At the LDA level, a neutral Ga antisite on the S site in ordered GaTe₀.₂₅Se₀.₅S₀.₂₅ (space group P3m1, no. 156) (32-atom cell, μi = μi(pure element)) (remark: doubtful: it includes the strain energy of another functional's geometry) shows a defect formation energy of 2.81 eV. At the PBEsol level, a neutral vacant C site (next to 6 Hf) in ordered Hf₀.₈Zr₀.₂C (space group C2/m, no. 12) (30-atom cell, μi = μi(pure element)) shows a defect formation energy of 1.31 eV. According to PBEsol, a neutral C antisite on the N site (site 2 of 5) in Zr₄Hf₂CN₅ (space group P3m1, no. 156) (36-atom cell, μi = μi(pure element)) (remark: doubtful) has a defect formation energy of 1.90 eV. According to PET-OMat-S (machine-learned potential), a neutral I vacancy (8-fold site) in Li4SrSe2I2 (space group P4/mmm) (36-atom cell, from the pure elements) has a defect formation energy of 2.96 eV. According to LDA, a neutral vacant Ti site in titanium monosilicide (space group Cmmm, no. 65) (silicon-rich, 32 atoms/cell) (remark: doubtful: it includes the strain energy of another functional's geometry) has a defect formation energy of 0.95 eV. At the PBE level, a neutral Ag antisite on the Al site in Ag-Al compound AgAl (space group R3̄m, no. 166) (silver-rich, 32 atoms/cell) (remark: doubtful: it includes the strain energy of another functional's geometry) shows a defect formation energy of -0.12 eV. According to revTPSS, a neutral native S interstitial in WTaS₃Te (space group P3m1, no. 156) (24-atom cell, μi = μi(pure element)) (remark: doubtful: it includes the strain energy of another functional's geometry) has a defect formation energy of 3.47 eV. At the rVV10 level, a neutral Ga-on-Sb antisite in zinc-blende GaSb (space group F-43m) (32-atom cell, Sb-rich) (remark: doubtful: it includes the strain energy of another functional's geometry) shows a defect formation energy of 0.70 eV. At the LDA level, a neutral S antisite on the W site (next to 6 S) in ordered WS₁.₅Se₀.₅ (space group P3m1, no. 156) (24-atom cell, μi = μi(pure element)) (remark: doubtful: it includes the strain energy of another functional's geometry) shows a defect formation energy of 5.94 eV. According to PET-OMat-S (machine-learned potential), a neutral N vacancy (site 4 of 4) in Hf2TiCN2 (space group P3m1) (36-atom cell, from the pure elements) has a defect formation energy of 3.61 eV. At the PET-OMat-S (machine-learned potential) level, a neutral In antisite on the B site in InBP₂ (space group P3m1, no. 156) (36-atom cell, μi = μi(pure element)) shows a defect formation energy of -0.74 eV. At the PBE level, a neutral interstitial Li atom in ordered Mg₀.₅Zn₀.₅O (space group R3̄m, no. 166) (-1.6% biaxial strain in the (0001) plane (cubic {111}), 28-atom supercell, referenced to the pure elements) shows a defect formation energy of 2.87 eV. According to PET-MAD-S 1.6 (machine-learned potential), a neutral vacant Nb site in NbTiCN (space group R3m, no. 160) (28-atom cell, μi = μi(pure element)) has a defect formation energy of 3.37 eV. According to LDA, a neutral vacant N site in willemite-II silicon nitride (silicon-rich, 28 atoms/cell) (remark: doubtful: it includes the strain energy of another functional's geometry) has a defect formation energy of 3.49 eV. At the r2SCAN+rVV10 level, a neutral S antisite on the Se site (site 3 of 4) in ordered W₀.₅Mo₀.₅SSe (space group P3m1, no. 156) (36-atom cell, μi = μi(pure element)) shows a defect formation energy of -0.61 eV. At the PBE+D3 level, a neutral S antisite on the Ga site in hexagonal gallium(II) sulfide (sulfur-rich, 32 atoms/cell) (remark: doubtful: it includes the strain energy of another functional's geometry) shows a defect formation energy of 1.19 eV. According to PBE, a neutral interstitial C atom in lithium cobalt arsenide (LiCoAs) (space group P4/nmm, no. 129) (24-atom cell, μi = μi(pure element)) (remark: doubtful: it includes the strain energy of another functional's geometry) has a defect formation energy of 2.22 eV. At the PBE+D3 level, a neutral Se-on-Te antisite in In2Ga2Se3Te (space group P3m1) (32-atom cell, from the pure elements) (remark: doubtful: it includes the strain energy of another functional's geometry) shows a defect formation energy of -0.72 eV. At the r2SCAN level, a neutral Cd interstitial in HgCd3S3Se (space group P3m1) (32-atom cell, from the pure elements) shows a defect formation energy of 0.77 eV. According to PET-OMat-S (machine-learned potential), a neutral vacant Al site in ordered In₀.₅GaAl₀.₅O₃ (space group R3, no. 146) (40-atom cell, μi = μi(pure element)) has a defect formation energy of 11.30 eV. According to MACE-MPA-0 (machine-learned potential), a neutral vacant As site in VCa₃CAs₂ (space group P6̄m2, no. 187) (28-atom cell, μi = μi(pure element)) has a defect formation energy of 0.53 eV. At the revPBE level, a neutral vacant Pd site in MoSi2-type Pd₂Hf (27-atom supercell at +2.4% equibiaxial strain parallel to (001), Pd-rich growth conditions) (remark: doubtful: it includes the strain energy of another functional's geometry) shows a defect formation energy of 2.07 eV. At the MACE-MPA-0 (machine-learned potential) level, a neutral vacant C site (site 4 of 5) in ordered Sn₀.₂Si₀.₈C (space group P3m1, no. 156) (30-atom cell, μi = μi(pure element)) shows a defect formation energy of 2.27 eV. At the SevenNet-0 (machine-learned potential) level, a neutral interstitial H atom in bixbyite indium oxide (indium-rich, 40 atoms/cell) shows a defect formation energy of 0.11 eV. At the PET-OMat-S (machine-learned potential) level, a neutral Ge vacancy in Zr3Ge3N8 (space group R3) (28-atom cell, from the pure elements) shows a defect formation energy of 6.21 eV. According to PBE, a neutral native Pd interstitial in strontium palladium oxide (Sr₂PdO₃) (space group Immm, no. 71) (30-atom cell, μi = μi(pure element)) has a defect formation energy of 3.20 eV. At the PBEsol level, a neutral vacant As site (next to 1 Al and 3 Ga) in indium gallium aluminum arsenide (InGaAlAs₃) (space group P3m1, no. 156) (24-atom cell, μi = μi(pure element)) (remark: doubtful) shows a defect formation energy of 2.93 eV. According to rev-vdW-DF2, a neutral vacant Pt site in titanium platinum selenide (TiPtSe₄) (space group P3̄m1, no. 164) (24-atom cell, μi = μi(pure element)) (remark: doubtful: it includes the strain energy of another functional's geometry) has a defect formation energy of 2.98 eV. At the r2SCAN level, a neutral vacant Sb site in SnSb₂S₂Te₂ (space group R3̄m, no. 166) (28-atom cell, μi = μi(pure element)) shows a defect formation energy of -0.23 eV. According to PET-OMat-S (machine-learned potential), a neutral vacant Ti site in tantalum titanium carbide (Ta₂TiC₃) (space group I4/mmm, no. 139) (30-atom cell, μi = μi(pure element)) has a defect formation energy of 5.23 eV. At the PET-OMat-S+D3(BJ) (machine-learned potential) level, a neutral interstitial Cu atom in ordered W₀.₇₅Mo₀.₂₅Se₂ (space group P6̄m2, no. 187) (36-atom cell, μi = μi(pure element)) shows a defect formation energy of 1.74 eV. At the r2SCAN level, a neutral C vacancy in Ti2C (space group Fd-3m) (24-atom cell, C-rich) shows a defect formation energy of 3.37 eV.